Calculations on hafnium disulphide (Pnma) with r2SCAN+rVV10 yield a V/N of 22.3 Å^3/atom.
With r2SCAN, we obtain for Y$_{2}$NbRu$_{3}$ (P4/mmm) a V/N of 18.2 Å^3/atom.
Calculations on KGe$_{7}$As$_{8}$P$_{3}$ (Pmc2$_{1}$) with r2SCAN+rVV10 yield a V/N of 27.6 Å^3/atom.
With r2SCAN, we obtain for magnesium thiocyanate (C2/m) a V/N of 18.4 Å^3/atom.
Calculations on CuZn$_{2}$AlS$_{4}$ (I-42m) with HSE06 yield a V/N of 19.3 Å^3/atom.
Calculations on BaSbF (Imm2) with rev-vdW-DF2 yield a V/N of 28.8 Å^3/atom.
With r2SCAN+rVV10, we obtain for Li$_{3}$TlCl$_{6}$ (C2) a V/N of 21.2 Å^3/atom.
With r2SCAN, we obtain for LaCuTeSe (P3m1) a V/N of 28.3 Å^3/atom.